| compound | case | method | remark | bond length Ru-O [Å] | shortest bond length Ru-Ru [Å] | longest bond length Ru-Ru [Å] | bond length Ru-Cl (to the adsorbate) [Å] |
|---|---|---|---|---|---|---|---|
| Ru(0001)-(2×2) with 0.25 ML of O in hcp sites | surface Ru atom (bonded to O and 9 Ru, and to Cl of the adsorbate; 1.1 Å below the adsorbate-free surface's top heavy atom; one of 5 alike) beside reacted Cl2 (split into 2 × Cl (on Ru)), adsorbate coverage of 0.99 per nm² | r2SCAN+rVV10 | other products may be lower | 2.02 | 2.59 | 2.83 | 2.47 |